DFT results

formula & symmetry & functional & density of states at the Fermi energy [per eV per atom] \\
\hline
La3AgMn4O12 & P2 & r2SCAN+U & 0.12 \\